Calculated properties

Formula	Space group	Case	Theory	Remark	Result
monoclinic GaInO<sub>4</sub>Zn	P2/m	oxygen–tungsten complex (O<sub>i</sub>–W<sub>In</sub>), ordered cation arrangement, at the In site with 6 O nearest neighbours, mean distance 2.19 Å, net magnetization 0 μB in charge state +3 and 1 μB in charge state +2, metastable structure in charge state +2	DD-r²SCAN	one charge is never the lowest (negative U); such values missed their lab check	vertical transition energy for radiative electron capture, initial charge state +3 0.41 eV; vertical optical transition energy for electron ionization at q = +2 2.48 eV; vertical transition energy for radiative hole capture, initial charge state +2 1.61 eV; vertical optical ionization energy, hole to the valence band, initial charge state +3 3.67 eV
rearranged form of bare C54-TiSi2(001), after adsorbing 7.7 O per nm²	-	removal of one surface atom as TiO2(g), 1.57 nm² cell	RPBE//r²SCAN+rVV10	not checked against measurements; a rebuilt layer, which a real surface needn't reach; an upper bound	E<sub>removal</sub> (easiest site found, any ligands from the surface) 5.21 eV
protonolysis channel of the gas-phase RhF6 + (CH3)2NNH2 reaction leading to Rh(CH3N(CH3)NH)F5 + HF	-	-	r²SCAN-D4 on a saddle from the learned potential OrbMol-v2	not checked against measurements; DFT didn't confirm this saddle	transition-state electronic energy relative to the separated reactants (quartet path) -161.2 kJ/mol
Si(100)-(2×1):F with one F per dimer Si atom	-	one impact of a neutral 50 eV Ar atom, incident along the surface normal, impact point 0.1 Å from the centre of the widest gap among the topmost atoms, path 1.89 Å from Si at 1.2 Å below the top and 0.15 Å from Si at 2.5 Å below the top, substrate at 0 K, depths relative to the highest host atom, positive downward	r²SCAN molecular dynamics	one trajectory, not a mean	increase in potential energy at t = 503.9 fs 14.05 eV
Si–Ge bond cleavage in SiH<sub>2</sub>(OH)-GeH<sub>3</sub> (a cluster model of SiGe) by NH<sub>2</sub>O⁻ in aqueous solution	-	3 extra explicit H2O, [etchant] = 1 M, associative pathway	ωB97M-V/SMD//B3LYP-D4	this method missed its lab check; the change with temperature is unreliable; ωB97M-V's barriers for Ge and SiGe are far above those from measured etch rates	ΔG‡(80 °C, largest rise from reactants or any earlier minimum) 31.9 kJ/mol; log10(k<sub>Eyring</sub>/s⁻¹) per bond at 80 °C with 1 mol/L etchant 8.1
Ru(0001)-(2×2)-O (hcp hollow, 1/4 ML)	-	band of the umbrella of CH3 bonded to Pt (2 modes per cell) at the reacting site after the step Pt(MeCp)Me3 → Pt(MeCp)Me2* + Me*, in-plane cell area of 1.0 nm²	rev-vdW-DF2	such values missed their lab check in r2SCAN+rVV10; the product may have lower forms	intensity-weighted harmonic frequency ΣI_iω_i/ΣI_i 1198 1/cm
amorphous indium-gallium oxide (1:1 In:Ga)	-	O atom (bonded to 3 In and 1 Ga; 3.42 Å from the defect) at interstitial H (charge -1; as a hydroxyl; nearest metals Ga at 2.3 Å, Ga at 2.6 Å, In at 2.6 Å, In at 2.9 Å and Ga at 3.1 Å)	HSE06 on r²SCAN geometries	such values missed their lab check; a learned potential made the glass; metals trap two of the electrons, and in HSE06 such forms are almost never as stable as charge +1; includes a lasting rearrangement of the glass	¹⁷O quadrupole coupling C_Q (eQV_zz/h) 1.77 MHz
β-Si3N4(0001) with 6.0 OH and 6.0 NH per nm²	-	etch step (*N)2(*NH)Si(OH) + HF(g) + NH3(g) → (*N)2SiF(OH)···*NH2 + NH3(g) (HF adding across the Si-N back bond (to *NH), with NH3 as the proton's relay), 1.50 nm² cell	transition-state theory on HSE06-D3(BJ)//r²SCAN+rVV10	r2SCAN+rVV10 missed its lab check on barriers; a higher saddle may lie on the way; a lower path may exist; a proton is already shared or passed in the adsorbed state; the products lie above the transition state; the saddle covers only a later part of the step; the surface is metastable, as it has a lower form	log10 of the rate constant in s⁻¹ for reaction from the adsorbed state at 25 °C -15.5; log10 of the rate constant in s⁻¹ for reaction from the adsorbed state at 250 °C -3.2; log10 of the rate constant in s⁻¹ for reaction from the adsorbed state at 600 °C 3.3
interstitial Ga in a-SiCN:H with 21 at.% H	-	charge state q = 0, lowest-energy site per supercell, averaged over supercells	DD-PBE0 on r²SCAN geometries	not checked against measurements; the glass is a bond-switching model; the guest binds to a flaw of the glass in some cells; the glass settled further in some cells	E<sub>sol</sub> (ref. free Ga atom) -1.61 eV
Si vacancy with N in place of C beside it near the interface of nitrided SiO2 on the polar faces of 4H-SiC	-	3.2 Å inside 4H-SiC at interface 1 with nitrided SiO<sub>2</sub> (Si face, (0001))	HSE06	one site in one model; the defect moves or rebonds away from this site; its rebonding leaves an atom further out short of a bond; this method missed its lab check	isotropic hyperfine constant a<sub>iso</sub> for C-13 on the atom carrying the most spin, charge state +2 165.8 MHz
TiN(111), with a full layer of NH in the places of the next N	-	O atom (bonded to Ru; accepting an H bond from N; one of 2 alike) of intact adsorbed RuO4, coverage 1.08 per nm²	r²SCAN on r²SCAN+rVV10 geometries	an idealized termination; a bond of the surface opens	Bader atomic charge q(O) in the electronic ground state -0.75 e; final-state Bader charge of O, including the core-hole charge -0.59 e; core-hole-induced increase in the adsorbate's Bader electron count (overestimates CT) 0.95; range of initial-state O 1s core-level shifts among like atoms (max − min) 0.14 eV
gaseous SnMe2(OMe)2	-	name: dimethoxodimethyltin	binary-encounter-Bethe (BEB) theory on G0W0 levels//ωB97X-D3(BJ)	not checked against measurements	total electron ionization cross section at 70 eV 20.0 Å²; total electron ionization cross section at 100 eV 19.6 Å²; total electron ionization cross section at 200 eV 15.6 Å²; total electron ionization cross section at 500 eV 9.18 Å²; total electron ionization cross section at 1000 eV 5.57 Å²
elementary step SiCl<sub>4</sub>* → SiCl<sub>3</sub>* + Cl* on the Ni/Si-terminated NiSi(111) surface precovered by 0.6 iPr-dad nm⁻²	-	1.54 nm² cell, iPr-dad: 1,4-diisopropyl-1,4-diazabutadiene	harmonic transition-state theory on rev-vdW-DF2	this method missed its lab check on clean surfaces' barriers; the saddle is mainly another motion than the bond's breaking; may be too fast, as any rise to the separated fragments isn't counted	log10 k<sub>fwd</sub> (s⁻¹) at 200 °C 8.5; log10 k<sub>fwd</sub> (s⁻¹) at 300 °C 9.2; log10 k<sub>fwd</sub> (s⁻¹) at 400 °C 9.6; log10 of the reactive sticking probability at 300 °C, assuming no blocking by the layer -2.5
thermal ALD of CuAl on Al/Cu-terminated η2-CuAl(001) (axes b < c < a) from Cu(dmap)2, then Al(C2H5)3	-	doses: 10 Pa for 2 s then 100 Pa for 10 s, with 5 s purges, dmap: 1-dimethylamino-2-propoxide	a mean-field microkinetic model on optB88-vdW//rev-vdW-DF2 (worse than guessing on published processes)	this model missed its lab check; growth from the precursor alone may be false; the precursor already loosens a ligand as it lands; the model has no sink for the precursor's carbon, so any that stays limits growth; saturation is unsure, as dense layers rebuild the surface; unlimited, CVD-like growth from an endless supply of gas, off the film's composition, with solid C favoured; the co-reactant alone keeps depositing its own metal	net Al GPC at 400 °C 160 atoms/nm²; net Cu GPC at 400 °C 740 atoms/nm²
Si₂Ge≡Ge• centre near the SiO<sub>2</sub>/relaxed Si<sub>0.5</sub>Ge<sub>0.5</sub>(001) interface	-	0.5 Å into the Si0.5Ge0.5 from interface 2, total charge +1, reaction: Ge-H + H on an anion → bare Ge + H2	r²SCAN + harmonic transition-state theory	one path at one site in one model; only H's modes are counted; no tunnelling; the same calculation in HSE06 missed its lab check	hydrogen/deuterium rate ratio of the forward reaction at 125 °C 2.8; hydrogen/deuterium rate ratio of the forward reaction at 400 °C 2.0; hydrogen-to-deuterium isotope effect on the backward reaction rate at 125 °C 1.8; hydrogen-to-deuterium isotope effect on the backward reaction rate at 400 °C 1.9
SiO<sub>2</sub> on unstrained Si<sub>0.25</sub>Ge<sub>0.75</sub>(001)	-	O atom (bonded to 2 Si at 1.62 Å with an angle of 124°; 3.3 Å from the defect's centre; 2.2 Å into the amorphous SiO2 from the interface) at a Ge dangling bond (backed by two Si and one Ge) with added F (charge 0; 0.6 Å into the Si0.25Ge0.75 from the interface) in a stack	r²SCAN ΔSCF on HSE06 geometries	atoms' shifts narrowly missed their lab check; one small model of the interface; the alloy is an ordered stand-in	O 1s CLS vs. mean BE inside defect-free a-SiO<sub>2</sub> -0.57 eV
cubic ordered Ga<sub>0.875</sub>Al<sub>0.125</sub>As	F-43m	platinum incorporated on the gallium sublattice (Pt<sub>Ga</sub>), chemically ordered alloy, host site 4a with 4-fold As coordination, d<sub>avg</sub> = 2.46 Å, in the growth limit that most favors the defect, μ_Pt = -1.24 eV and μ_Ga = -0.64 eV vs. the elements	r²SCAN with HSE06 band edges	not checked against measurements	charge-state 0 formation energy (E<sub>F</sub> at the VB maximum) 2.51 eV; charge-state -1 formation energy (E<sub>F</sub> at the VB maximum) 3.33 eV; charge-state -2 formation energy (E<sub>F</sub> at the VB maximum) 4.60 eV; formation energy for E<sub>F</sub> in the middle of the band gap 2.51 eV
subsurface oxygen occupying an interstitial position in Si-terminated ZrSi<sub>2</sub>(021)	-	axes c < a < b, the most weakly bound atom of an adsorbed layer of 4.9 O atoms/nm² (3 per cell), with the others left on the surface, most stable site up to 2.58 Å deep	rev-vdW-DF2	this method missed its lab check on pure metals	energy relative to adsorbed O 1.02 eV
amorphous InGaZnO_x (In/Ga/Zn molar ratio 2/1/1)	-	Ga atom (bonded to 4 O; 3.75 Å from the defect) at an O vacancy holding two H (charge 0; as two H on metals; the missing O was bonded to 3 In; nearest metals In at 1.9 Å, In at 2.1 Å, In at 2.3 Å, In at 3.1 Å and Ga at 3.4 Å)	r2SCAN	such values missed their lab check; a learned potential made the glass	⁷¹Ga QCC (C_Q) 11.5 MHz; EFG tensor asymmetry 0.40
amorphous InGaZnO_x (In/Ga/Zn molar ratio 3/2/1)	-	Ga atom (with a share of the trapped electrons; neighbours O at 1.92, 1.95 and 2.04 Å; nearest metal In at 2.70 Å; 4.02 Å from the defect) at interstitial H (charge -1; as a hydroxyl; nearest metals Ga at 2.3 Å, In at 2.3 Å, In at 2.6 Å, In at 2.9 Å and Ga at 2.9 Å)	r2SCAN	a learned potential made the glass; it may ionize in a larger cell; metals trap two of the electrons, and in HSE06 such forms are almost never as stable as charge +1	change in s-orbital occupation in the atomic sphere relative to the same atom in the defect-free structure 0.17
transition state for the gas-phase ligand-exchange reaction MoI<sub>4</sub> + SiCl<sub>4</sub> → MoClI<sub>3</sub> + SiCl<sub>3</sub>I	-	on the S = 1 surface	ωB97X-D3(BJ)	-	r_Si–I (forming bond) 2.66 angstrom; MBO(Si···I) for the bond being formed 0.71
AlN	P63mc	(0001) surface, wurtzite structure, 19.9 Å slab, relaxed in the 1×1 cell, cut between atomic planes 1.90 Å apart, with Al outermost on one side and N on the other, on the side cut with Al outermost, for the outermost Al atom	r2SCAN	may depend on the slab's thickness	atomic displacement along the outward surface normal from the bulk-truncated position -0.01 angstrom; magnitude of the lateral shift from the unrelaxed bulk position 0.00 angstrom; Bader charge 1.99 e; d<sub>min</sub>(Al-N) 1.885 angstrom; on-site magnetic moment m 0.07 μB
gaseous W(C2Me2)(CO)5	-	name: (2-butyne)pentacarbonyltungsten	binary-encounter-Bethe (BEB) theory on G0W0 levels//ωB97X-D3(BJ)	not checked against measurements	total electron ionization cross section at 8 eV 0.209 Å²; total electron ionization cross section at 10 eV 1.43 Å²; total electron ionization cross section at 12 eV 2.90 Å²; total electron ionization cross section at 15 eV 5.09 Å²; total electron ionization cross section at 20 eV 11.4 Å²; total electron ionization cross section at 30 eV 21.2 Å²
bare, unpassivated (110) InP	-	surface P atom (bonded to 3 In, and to O of the adsorbate; 0.1 Å below the adsorbate-free surface's top heavy atom) beside reacted N2O (split into N2 (with no bond to the surface) and O (on P)), 0.68 nm⁻² coverage	r²SCAN ΔSCF on r²SCAN+rVV10 geometries	its lab check passed, but had no case like this; other products may be lower	BE(P 2p3/2) relative to E<sub>vac</sub> of the surface prior to adsorption (single-line experimental calibration) 134.64 eV; binding energy offset of the phosphorus 2p3/2 photoemission peak from the substrate's own peak 1.32 eV; P 2p3/2 XPS shift due to initial-state effects, measured from the substrate's own peak 0.89 eV; P 2p3/2 final-state shift vs. the substrate line 0.43 eV